formula & space group & system & method & remark & result \\
\hline
Ti6Al2N & P-3m1 & Ga substituting for Al, 1 in 6 & r2SCAN & - & length of lattice vector a 5.773 Å; lattice constant c 4.692 Å; average distance from the dopant site to its 12 nearest neighbors 2.877 Å; change in cell volume per atom -0.390 % \\
TiVMo2N4 & P-6m2 & S substituting for N (next to 3 Mo and 3 V), 1 in 16 & r2SCAN & - & length of lattice vector a 2.854 Å; lattice constant c 11.15 Å; average distance from the dopant site to its 6 nearest neighbors 2.294 Å; change in cell volume per atom 3.489 % \\
ScGaMgO4 & R3m & Al substituting for Mg, 1 in 4 & r2SCAN & - & length of lattice vector a 3.293 Å; lattice constant c 25.27 Å; average distance from the dopant site to its 4 nearest neighbors 1.797 Å; change in cell volume per atom 0.191 % \\
Ag3Al5 & P3m1 & Zn substituting for Ag (site 2 of 6), 16.7% Zn & r2SCAN & - & length of lattice vector a 2.898 Å; lattice constant c 35.72 Å; average distance from the dopant site to its 12 nearest neighbors 2.814 Å; change in cell volume per atom -1.102 % \\
Sr2CoNbO6 & Fm-3m & Rb substituting for Sr, 1 in 8 & r2SCAN & doubtful: the cells may be in different spin or electronic states, so their differences needn't come from the stated change & length of lattice vector a 7.911 Å; average distance from the dopant site to its 12 nearest neighbors 2.872 Å; change in cell volume per atom 5.865 % \\
V2Mo2Al3 & R-3m & - & r2SCAN & - & length of lattice vector a 4.340 Å; lattice constant c 18.61 Å \\
FeIr3 & Pm-3m & Mo substituting for Fe, 1 in 8 & r2SCAN & - & length of lattice vector a 3.819 Å; average distance from the dopant site to its 12 nearest neighbors 2.701 Å; change in cell volume per atom 0.640 % \\
Cd6ZnSe3Te4 & Cm & - & r2SCAN & - & length of lattice vector a 14.81 Å; b lattice parameter 4.466 Å; lattice constant c 13.36 Å; angle between the a and c axes of the conventional cell 95.69 ° \\
ScB4 & P4/mbm & - & r2SCAN & - & length of lattice vector a 6.933 Å; lattice constant c 3.904 Å \\
Ti2InAl & P4/mmm & - & r2SCAN & - & length of lattice vector a 2.895 Å; lattice constant c 8.341 Å; density 5.643 g/cm3; mean nearest-neighbour (NN) spacing 2.831 Å; mean Ti–neighbor distance (12 nearest neighbors) 2.914 Å \\
wurtzite AlN & P63mc & Br substituting for N, 1 in 36 & r2SCAN & - & length of lattice vector a 3.129 Å; lattice constant c 5.045 Å; average distance from the dopant site to its 4 nearest neighbors 2.453 Å; change in cell volume per atom 2.809 % \\
MgPtO3 & R3c & - & r2SCAN & - & length of lattice vector a 5.150 Å; lattice constant c 13.74 Å \\
WTi3O8 & Immm & - & r2SCAN & - & length of lattice vector a 5.927 Å; b lattice parameter 6.528 Å; lattice constant c 6.626 Å; density 5.900 g/cm3; mean nearest-neighbour (NN) spacing 1.960 Å; separation of the closest pair of atoms 1.939 Å \\
Tl2Sn2S3 & C2/c & - & r2SCAN & - & length of lattice vector a 14.48 Å; b lattice parameter 8.115 Å; lattice constant c 7.112 Å \\
Ge4SeTe3 & Pm & - & r2SCAN & - & length of lattice vector a 4.369 Å; b lattice parameter 8.236 Å; lattice constant c 6.025 Å \\
SbN2F5 & Immm & C substituting for N, 1 in 8 & HSE06+D3 & - & length of lattice vector a 4.047 Å; b lattice parameter 7.828 Å; lattice constant c 8.862 Å; d_avg (doped site to nearest atom) 1.161 Å; change in cell volume per atom 0.342 % \\